{"compound": "clean Si(001)-2x1 with its in-plane lattice constant changed by −3.0%", "system": "reaction SiH4(g) → SiH3* + H* (dissociative adsorption) at the two atoms of one dimer (bare Si and bare Si), surface cell area 2.22 nm²", "method": "r2SCAN+rVV10", "remark": "not checked against measurements", "adsorption energy before reaction (negative if bound) [eV]": -0.42, "ΔE_rxn from the separated reactants to the product [eV]": -2.21}
{"compound": "(2×1)-reconstructed Si0.5Ge0.5(100) surface with each dimer atom terminated by one chlorine atom", "system": "etch step (*Ge)(*Si)(*SiCl)GeCl + HCl(g) → (*Ge)(*Si)GeCl2 + *SiHCl (HCl breaking the Ge-Si dimer bond), at the Ge that starts bonded to Cl at 2.16, Si at 2.41, Si at 2.47 and Ge at 2.44 Å, whose 2.47 Å bond breaks, 1.22 nm² cell", "method": "RPBE//r2SCAN+rVV10", "remark": "not checked against measurements; one random arrangement of the alloy", "reactant adsorption energy (negative if bound) [eV]": 0.04, "reaction energy ΔEr (product relative to isolated reactants) [eV]": 1.02}
{"compound": "hydroxylated α-quartz SiO2(0001) (9.7 geminal silanols/nm²)", "system": "etch step (*O)SiF3 + HBr(g) → *OH + SiBrF3(g) (HBr breaking the last Si-O back bond; once the site has reacted with 1 HF), 1.44 nm² supercell", "method": "rev-vdW-DF2//r2SCAN+rVV10", "remark": "not checked against measurements", "reactant adsorption energy (negative if bound) [eV]": -0.24, "overall reaction energy (isolated reactants to isolated products) [eV]": 0.23, "energy of reaction from infinitely separated reactants to surface-bound products prior to desorption [eV]": -0.15, "energy required to desorb the volatile reaction product [eV]": 0.38}
{"compound": "β-Si3N4(0001) surface with 6.0 NH2/nm² and 6.0 NH/nm²", "system": "reaction N-MoCl4* + NH3 → N-MoCl3(NH2)* + HCl (co-reactant's ligand exchange; following N-H* + MoCl5 → N-MoCl4* + HCl; the grafted Mo is bonded to one N of the surface; one surface proton has also moved), surface cell area 1.50 nm²", "method": "rev-vdW-DF2//r2SCAN+rVV10", "remark": "not checked against measurements", "adsorption energy before reaction (negative if bound) [eV]": -0.80}